Simulation summary

| crystal | functional | remark | result |
|---|---|---|---|
| W(110)/corundum-structured Al2O3(0001) | r²SCAN+rVV10 | this method failed a lab check: a work of adhesion's change between two substrates | work of separation W_sep 1.37 J/m2; interfacial work of adhesion (bounded above by 2γ of the metal) 1.37 J/m2; Young contact angle θY 131 deg |
| TiN(100)/NiSi(111) | r²SCAN+rVV10 | - | work of separation W_sep 2.31 J/m2; minimum distance across the interface d_min 1.93 Å; contact potential difference V_CPD -1.71 eV |
| hexagonal MoS2(0001)/SnTe(100) | r²SCAN+rVV10 | - | work of separation W_sep 0.38 J/m2; minimum distance across the interface d_min 3.51 Å; interfacial dipole 0.33 eV |
| PdHg(101)/As2Se3(010) | r²SCAN+rVV10 | this method failed a lab check: work of separation | work of separation W_sep 0.65 J/m2 |
| FeNi3(110)/Cu3Sn(100) | r²SCAN+rVV10 | - | work of separation W_sep 3.48 J/m2; minimum distance across the interface d_min 2.43 Å; contact potential difference V_CPD -0.24 eV |
| Fm-3m Au(111) on I4/mmm Sr4As2O(001) | r²SCAN+rVV10 | this method failed a lab check: work of separation | work of separation W_sep 1.35 J/m2 |
| Ac(111)/TaAs2(100) | r²SCAN+rVV10 | - | work of separation W_sep 2.45 J/m2; minimum distance across the interface d_min 2.84 Å; contact potential difference V_CPD -1.80 eV |
| Ti(0001)/TiNb3O6(10-11) | r²SCAN+rVV10 | this method failed a lab check: work of separation | work of separation W_sep 2.76 J/m2 |